Simulation summary

DFT (PBEsol) run on BeMg2Te2Se [Cm, monoclinic] finished: bulk modulus = 44 GPa
SevenNet-0 (machine-learned potential) run on Sr2ZnH6 [P-3m1, trigonal] finished: bulk modulus = 38 GPa
DFT (PBEsol) run on PtPd2Ga [P4/mmm, tetragonal] finished: bulk modulus = 209 GPa
PET-OMat-S (machine-learned potential) run on MnFePtNi [Pmmm, orthorhombic] finished: bulk modulus = 243 GPa
MACE-MPA-0 (machine-learned potential) run on InAl2B2Sb4P [Imm2, orthorhombic] finished: bulk modulus = 69 GPa
PET-OMat-S (machine-learned potential) run on Ti3NbCN3 [Amm2] finished: bulk modulus = 264 GPa
DFT (r2SCAN) run on MgAg2MoSe4 [I-4, tetragonal] (remark: not the ground state) finished: bulk modulus = 52 GPa
SevenNet-l3i5 (machine-learned potential) run on La3TaS7 [Cmcm] finished: bulk modulus = 48 GPa
DFT (PBEsol) run on In4AgAl3 [P4/mmm, tetragonal] finished: bulk modulus = 61 GPa
DFT-LDA run on Se2F [C2/m, monoclinic] (remark: doubtful: the smearing may have much effect on the result) finished: bulk modulus = 38 GPa
DFT (PBEsol) run on Tl2MnGeTe4 [I-42m, tetragonal] finished: bulk modulus = 25 GPa
DFT (r2SCAN) run on TaW6Ti [P4/mmm] finished: bulk modulus = 275 GPa
DFT (r2SCAN) run on TaAu [P4/mmm, tetragonal] finished: bulk modulus = 212 GPa
MACE-MPA-0 (machine-learned potential) run on MnCo2Ni5 [Cmmm, orthorhombic] finished: bulk modulus = 189 GPa
MACE-MPA-0 (machine-learned potential) run on ordered TaW0.25Mo0.75 [C2/m, monoclinic] finished: bulk modulus = 277 GPa
PET-OMAD-S (machine-learned potential) run on Al6GaP4As3 [R3m, rhombohedral] finished: bulk modulus = 76 GPa
SevenNet-0 (machine-learned potential) run on Ti3Ir2NiGa2Al [Amm2] finished: bulk modulus = 141 GPa
hybrid DFT (HSE06) run on LiMgBN2 [I-4m2] finished: bulk modulus = 87 GPa
MEAM (force field) run on TiNi4Al5 [P4/mmm, tetragonal] (remark: doubtful: it relaxed to a cell whose proportions differ from the given one's by over 8%) finished: bulk modulus = 154 GPa
SevenNet-l3i5 (machine-learned potential) run on MgMnAu2 [Fm-3m] finished: bulk modulus = 107 GPa
DFT (r2SCAN) run on Au3TaS3Te [R3m] finished: bulk modulus = 35 GPa
DFT (r2SCAN) run on RhPdIn2 [P4/mmm, tetragonal], P4/mmm configuration 2 prior to optimization finished: bulk modulus = 150 GPa
DFT (r2SCAN) run on CrPt4CoP [P4/mmm] (remark: doubtful) finished: bulk modulus = 208 GPa
DFT (r2SCAN) run on ZrFe4Al8 [I4/mmm, tetragonal], at 5 gigapascals finished: bulk modulus = 153 GPa
PET-OMat-S (machine-learned potential) run on Hg3ZnSe2Te2 [R3m, rhombohedral] finished: bulk modulus = 39 GPa
PET-OMAD-S (machine-learned potential) run on NbMo [C2/m, monoclinic] finished: bulk modulus = 201 GPa
DFT (PBEsol) run on Ga2SSeTe [Cm] finished: bulk modulus = 30 GPa
PET-MAD-S 1.6 (machine-learned potential) run on K2InGaSb2 [Cm, monoclinic] finished: bulk modulus = 20 GPa
r2SCAN+D3(BJ) run on ZrNAt [Pmmn, orthorhombic] finished: bulk modulus = 41 GPa
DFT (r2SCAN) run on orthorhombic molybdenum digermanide finished: bulk modulus = 172 GPa
hybrid DFT (HSE06) run on Ca2ZnO3 [Immm, orthorhombic] finished: bulk modulus = 129 GPa
MACE-MPA-0 (machine-learned potential) run on La6Sb3PSe2 [C2/m, monoclinic], with the lattice vectors of La6As3PSe2 finished: bulk modulus = 84 GPa